Computed values

With HSE06 on r2SCAN geometries, we obtain for a metal with a share of the trapped electrons at interstitial H (charge -1; with two electrons trapped on metals) in amorphous ternary oxide containing indium and zinc in a mole ratio of 2 to 1 (remark: such values missed their lab check, which had only other elements; a learned potential made the glass; most sites may ionize in a larger cell; some sites aren't minima in HSE06; most sites include a lasting rearrangement of the glass; most sites are probably less stable than at charge +1) a mean absolute nuclear quadrupole coupling constant C_Q of indium-115 across the 4 sites with 5 bonded oxygen neighbours of 142 MHz.
With HSE06 on r2SCAN geometries, we obtain for a metal with a share of the trapped electrons at interstitial H (charge -1; with two electrons trapped on metals) in amorphous In-Ga-Zn oxide (In:Ga:Zn = 2:1:1) (remark: such values missed their lab check, which had only other elements; a learned potential made the glass; most sites may ionize in a larger cell; some sites aren't minima in HSE06; most sites include a lasting rearrangement of the glass; most sites are probably less stable than at charge +1) an absolute value of C_Q(¹¹⁵In), averaged over 36 In-occupied sites of 291 MHz, a smallest ¹¹⁵In NMR quadrupolar coupling magnitude C_Q among 36 sites where the atom in question is indium of 125 MHz, a ¹¹⁵In nuclear quadrupole coupling constant C_Q (absolute value, maximum over 36 indium sites) of 541 MHz, a spread (1 s.d.) in the absolute value of the nuclear quadrupole coupling constant C_Q of ¹¹⁵In among 36 sites where the atom is indium of 99 MHz, a mean absolute nuclear quadrupole coupling constant C_Q of indium-115 across the 9 sites with 3 bonded oxygen neighbours of 348 MHz and a mean absolute nuclear quadrupole coupling constant C_Q of indium-115 across the 20 sites with 4 bonded oxygen neighbours of 278 MHz.
Calculations on the metal atom (of those within 4 Å) whose 1s level changes most at an O vacancy (charge +2) in melt-quenched amorphous InGaZnO₄ (quench rate 270 K/ps) with HSE06 on r2SCAN geometries (remark: such values missed their lab check, which had only other elements; a learned potential made the glass; some sites aren't minima in HSE06; some sites include a lasting rearrangement of the glass) yield an absolute value of C_Q(¹¹⁵In), averaged over 13 In-occupied sites of 308 MHz, a smallest ¹¹⁵In NMR quadrupolar coupling magnitude C_Q among 13 sites where the atom in question is indium of 137 MHz, a ¹¹⁵In nuclear quadrupole coupling constant C_Q (absolute value, maximum over 13 indium sites) of 535 MHz, a spread (1 s.d.) in the absolute value of the nuclear quadrupole coupling constant C_Q of ¹¹⁵In among 13 sites where the atom is indium of 111 MHz, a mean absolute nuclear quadrupole coupling constant C_Q of indium-115 across the 4 sites with 4 bonded oxygen neighbours of 400 MHz and a mean absolute nuclear quadrupole coupling constant C_Q of indium-115 across the 7 sites with 5 bonded oxygen neighbours of 287 MHz.
With HSE06 on r2SCAN geometries, we obtain for the nearest metal to an H on metal at an O vacancy holding one H (charge -1; with two electrons trapped on metals) in a-In–Ga–Zn–O with cation ratio In:Ga:Zn = 3:2:1 (remark: such values missed their lab check, which had only other elements; a learned potential made the glass; most sites may ionize in a larger cell; some sites include a lasting rearrangement of the glass; most sites are probably less stable than at charge +1) an absolute value of C_Q(¹¹⁵In), averaged over 4 In-occupied sites of 253 MHz, a smallest ¹¹⁵In NMR quadrupolar coupling magnitude C_Q among 4 sites where the atom in question is indium of 117 MHz, a ¹¹⁵In nuclear quadrupole coupling constant C_Q (absolute value, maximum over 4 indium sites) of 394 MHz and a spread (1 s.d.) in the absolute value of the nuclear quadrupole coupling constant C_Q of ¹¹⁵In among 4 sites where the atom is indium of 131 MHz.
With LAK on r2SCAN geometries, we obtain for the nearest metal to an H on metal at an O vacancy holding one H (charge +1) in amorphous In-Ga oxide (In:Ga = 3:1) (remark: such values missed their lab check, which had only other elements; a learned potential made the glass; some sites include a lasting rearrangement of the glass) an absolute value of C_Q(¹¹⁵In), averaged over 5 In-occupied sites of 259 MHz, a smallest ¹¹⁵In NMR quadrupolar coupling magnitude C_Q among 5 sites where the atom in question is indium of 120 MHz, a ¹¹⁵In nuclear quadrupole coupling constant C_Q (absolute value, maximum over 5 indium sites) of 508 MHz and a spread (1 s.d.) in the absolute value of the nuclear quadrupole coupling constant C_Q of ¹¹⁵In among 5 sites where the atom is indium of 147 MHz.
Calculations on a metal with a share of the trapped electrons at an O vacancy (charge 0) in a-In–Ga–Zn–O with cation ratio In:Ga:Zn = 3:1:2 with HSE06 on r2SCAN geometries (remark: such values missed their lab check, which had only other elements; a learned potential made the glass; some sites may ionize in a larger cell; some sites include a lasting rearrangement of the glass) yield a mean absolute nuclear quadrupole coupling constant C_Q of indium-115 across the 7 sites with 5 bonded oxygen neighbours of 160 MHz.
Calculations on the metal atom (of those within 4 Å) whose 1s level changes most at an O vacancy (charge +2) in a-In–Ga–Zn–O with cation ratio In:Ga:Zn = 4:2:3 with LAK on r2SCAN geometries (remark: such values missed their lab check, which had only other elements; a learned potential made the glass; some sites include a lasting rearrangement of the glass) yield an absolute value of C_Q(¹¹⁵In), averaged over 8 In-occupied sites of 250 MHz, a smallest ¹¹⁵In NMR quadrupolar coupling magnitude C_Q among 8 sites where the atom in question is indium of 164 MHz, a ¹¹⁵In nuclear quadrupole coupling constant C_Q (absolute value, maximum over 8 indium sites) of 358 MHz, a spread (1 s.d.) in the absolute value of the nuclear quadrupole coupling constant C_Q of ¹¹⁵In among 8 sites where the atom is indium of 64 MHz, a mean absolute nuclear quadrupole coupling constant C_Q of indium-115 across the 3 sites with 4 bonded oxygen neighbours of 226 MHz and a mean absolute nuclear quadrupole coupling constant C_Q of indium-115 across the 5 sites with 5 bonded oxygen neighbours of 263 MHz.
Calculations on a metal with a share of the trapped electrons at an O vacancy (charge 0) in a-In–Ga–Zn–O with cation ratio In:Ga:Zn = 10:1:1 with HSE06 on r2SCAN geometries (remark: such values missed their lab check, which had only other elements; a learned potential made the glass; most sites may ionize in a larger cell; some sites include a lasting rearrangement of the glass) yield a mean absolute nuclear quadrupole coupling constant C_Q of indium-115 across the 9 sites with 5 bonded oxygen neighbours of 169 MHz.
With DFT-r2SCAN, we obtain for the metal atom (of those within 4 Å) whose 1s level changes most at interstitial H (charge +1) in amorphous ternary oxide containing indium and zinc in a mole ratio of 1 to 2 (remark: such values missed their lab check, which had only other elements; a learned potential made the glass) an absolute value of C_Q(¹¹⁵In), averaged over 4 In-occupied sites of 219 MHz, a smallest ¹¹⁵In NMR quadrupolar coupling magnitude C_Q among 4 sites where the atom in question is indium of 159 MHz, a ¹¹⁵In nuclear quadrupole coupling constant C_Q (absolute value, maximum over 4 indium sites) of 285 MHz and a spread (1 s.d.) in the absolute value of the nuclear quadrupole coupling constant C_Q of ¹¹⁵In among 4 sites where the atom is indium of 70 MHz.
Calculations on a metal with a share of the trapped electrons at an O vacancy holding one H (charge -1; with two electrons trapped on metals) in amorphous In2O3 with LAK on r2SCAN geometries (remark: such values missed their lab check, which had only other elements; a learned potential made the glass; most sites may ionize in a larger cell; some sites include a lasting rearrangement of the glass; most sites are probably less stable than at charge +1) yield an absolute value of C_Q(¹¹⁵In), averaged over 5 In-occupied sites of 248 MHz, a smallest ¹¹⁵In NMR quadrupolar coupling magnitude C_Q among 5 sites where the atom in question is indium of 171 MHz, a ¹¹⁵In nuclear quadrupole coupling constant C_Q (absolute value, maximum over 5 indium sites) of 393 MHz and a spread (1 s.d.) in the absolute value of the nuclear quadrupole coupling constant C_Q of ¹¹⁵In among 5 sites where the atom is indium of 86 MHz.
With LAK on r2SCAN geometries, we obtain for a metal with a share of the trapped electrons at interstitial H (charge -1; with two electrons trapped on metals) in a-In–Ga–Zn–O with cation ratio In:Ga:Zn = 5:1:6 (remark: such values missed their lab check, which had only other elements; a learned potential made the glass; most sites may ionize in a larger cell; some sites aren't minima in HSE06; most sites include a lasting rearrangement of the glass; most sites are probably less stable than at charge +1) an absolute value of C_Q(¹¹⁵In), averaged over 17 In-occupied sites of 315 MHz, a smallest ¹¹⁵In NMR quadrupolar coupling magnitude C_Q among 17 sites where the atom in question is indium of 163 MHz, a ¹¹⁵In nuclear quadrupole coupling constant C_Q (absolute value, maximum over 17 indium sites) of 416 MHz, a spread (1 s.d.) in the absolute value of the nuclear quadrupole coupling constant C_Q of ¹¹⁵In among 17 sites where the atom is indium of 61 MHz, a mean absolute nuclear quadrupole coupling constant C_Q of indium-115 across the 9 sites with 3 bonded oxygen neighbours of 332 MHz and a mean absolute nuclear quadrupole coupling constant C_Q of indium-115 across the 8 sites with 4 bonded oxygen neighbours of 296 MHz.
Calculations on a metal with a share of the trapped electrons at an O vacancy (charge 0) in amorphous In-Zn oxide (In:Zn = 1:1) with LAK on r2SCAN geometries (remark: such values missed their lab check, which had only other elements; a learned potential made the glass; some sites may ionize in a larger cell; some sites aren't minima in HSE06; some sites include a lasting rearrangement of the glass) yield an absolute value of C_Q(¹¹⁵In), averaged over 15 In-occupied sites of 240 MHz, a smallest ¹¹⁵In NMR quadrupolar coupling magnitude C_Q among 15 sites where the atom in question is indium of 113 MHz, a ¹¹⁵In nuclear quadrupole coupling constant C_Q (absolute value, maximum over 15 indium sites) of 337 MHz, a spread (1 s.d.) in the absolute value of the nuclear quadrupole coupling constant C_Q of ¹¹⁵In among 15 sites where the atom is indium of 58 MHz, a mean absolute nuclear quadrupole coupling constant C_Q of indium-115 across the 5 sites with 3 bonded oxygen neighbours of 292 MHz and a mean absolute nuclear quadrupole coupling constant C_Q of indium-115 across the 6 sites with 4 bonded oxygen neighbours of 233 MHz.
With LAK on r2SCAN geometries, we obtain for a metal with a share of the trapped electrons at an O vacancy (charge 0) in amorphous In-Zn oxide (In:Zn = 5:1) (remark: such values missed their lab check, which had only other elements; a learned potential made the glass; most sites may ionize in a larger cell; some sites aren't minima in HSE06; some sites include a lasting rearrangement of the glass) an absolute value of C_Q(¹¹⁵In), averaged over 10 In-occupied sites of 243 MHz, a smallest ¹¹⁵In NMR quadrupolar coupling magnitude C_Q among 10 sites where the atom in question is indium of 157 MHz, a ¹¹⁵In nuclear quadrupole coupling constant C_Q (absolute value, maximum over 10 indium sites) of 345 MHz, a spread (1 s.d.) in the absolute value of the nuclear quadrupole coupling constant C_Q of ¹¹⁵In among 10 sites where the atom is indium of 65 MHz, a mean absolute nuclear quadrupole coupling constant C_Q of indium-115 across the 3 sites with 3 bonded oxygen neighbours of 253 MHz and a mean absolute nuclear quadrupole coupling constant C_Q of indium-115 across the 3 sites with 4 bonded oxygen neighbours of 231 MHz.